- PtSi (C2/m): vdW-DF3-opt2 density of states within about 0.2 eV of the Fermi level 0.299 states/eV per atom, mean Fermi velocity 10.62 10⁵ m/s
- HfTi3C2N2 (Pmmm): MS1 density of states within about 0.2 eV of the Fermi level 0.266 states/eV per atom
- CaF2-type CoSi2, -1% (001) biaxial strain: LAK density of states within about 0.2 eV of the Fermi level 0.329 states/eV per atom, mean Fermi velocity 7.680 10⁵ m/s, energy relative to the unstrained cell 1.437 meV/atom, mean in-plane stress, positive in tension -1.836 GPa
- LaCu2Ga (R-3m): r2SCAN density of states within about 0.2 eV of the Fermi level 0.693 states/eV per atom, mean Fermi velocity 4.200 10⁵ m/s
- TaNi6Sn (P4/mmm), in the TaPt6Sn lattice: r2SCAN density of states within about 0.2 eV of the Fermi level 0.708 states/eV per atom
- TiAgCu (I4mm): HSE06 density of states within about 0.2 eV of the Fermi level 0.290 states/eV per atom, spin polarisation near the Fermi level 29.66 %, largest spin moment on one atom 0.582 μB
- HfAu4Ga (Cmmm): HSE06 density of states within about 0.2 eV of the Fermi level 0.177 states/eV per atom
- TaW2 (Fd-3m), in the TaV2 lattice: HSE06 density of states within about 0.2 eV of the Fermi level 0.581 states/eV per atom
- Mo2NbIr (P42/mmc): r2SCAN+SOC density of states within about 0.2 eV of the Fermi level 1.130 states/eV per atom
- HfVC (Fmmm): rev-vdW-DF2 density of states within about 0.2 eV of the Fermi level 0.636 states/eV per atom
- LaCuAs (P-6m2): LDA density of states within about 0.2 eV of the Fermi level 0.876 states/eV per atom, mean Fermi velocity 2.806 10⁵ m/s
- Nb3Al2 (P4/mbm): HISS density of states within about 0.2 eV of the Fermi level 0.263 states/eV per atom, shear modulus (Hill average) 119.1 GPa, Young's modulus (Hill average) 293.0 GPa, elastic constant C11 331.6 GPa, elastic constant C12 106.5 GPa, elastic constant C13 117.8 GPa